First-principles data

As2Se3 in C2/m, substitutional Bi on the Se site, 4i site, CN = 3 (As), mean d = 2.58 Å by DD-RSH-CAM -> shortest Bi–Se separation, defect charge +3 2.74 Å, magnitude of the Bi displacement from its lattice site for defect charge +3 1.23 Å, shortest Bi–Se separation, defect charge +1 2.70 Å, magnitude of the Bi displacement from its lattice site for defect charge +1 0.82 Å, shortest Bi–As separation, defect charge -1 2.80 Å, magnitude of the Bi displacement from its lattice site for defect charge -1 0.46 Å